DFT results

tetragonal Ag2InBS4(100) slab in I-4
functional: r2SCAN+rVV10
specific surface energy: 0.86 J/m^2

CuMoO4-III(110) slab
functional: r2SCAN+U
specific surface energy: 0.65 J/m^2

monoclinic Ta3Nb2Ge4 (tantalum niobium germanide) in P2_1/c, (011) surface
functional: r²SCAN
specific surface energy: 1.75 J/m^2

tetragonal Ba-Sn compound Ba3Sn2(100) slab in P4/mbm
functional: r²SCAN
specific surface energy: 0.49 J/m^2

cubic Li-Ru-In compound LiRuIn2(100) slab in Fm-3m
functional: r²SCAN
remark: perhaps lowered by a distortion
specific surface energy: 1.27 J/m^2

rhombohedral GaAlAsP(01-15) slab in R3m
functional: r2SCAN+rVV10
remark: may be polar
specific surface energy: 1.25 J/m^2

orthorhombic Ti-V-Mn compound Ti4V3Mn5(311) slab in Amm2
functional: r²SCAN
specific surface energy: 2.31 J/m^2

monoclinic AgGe2As3(11-1) slab in Cc
functional: r²SCAN
specific surface energy: 0.46 J/m^2